orthorhombic Fr2 Hg1 Li2 Se4 Zn1 (C222, No. 21) by DFT-PBEsol => compression modulus 27 GPa
Ta2WSi2 (P4/mbm), (101) surface, 12.4 Å film by DFT (r2SCAN) => mean NN distance 2.482 Å, geometric slab thickness excluding atomic radii 11.86 Å, minimum atomic pair distance r$_{min}$ 2.369 Å
(110) tetragonal Ca1 La2 Zn1 surface (P4mm, No. 99), 10.3 Å thick layer by hybrid DFT (HSE06) => near-Fermi-level density of states (DOS, window half-width ≈ 0.2 eV) 0.831 states/eV per atom
In2 Mg1 Sc3, film with its surfaces parallel to the (110) planes, thickness ≈ 8 Å by DFT (LDA) => near-Fermi-level density of states (DOS, window half-width ≈ 0.2 eV) 1.386 states/eV per atom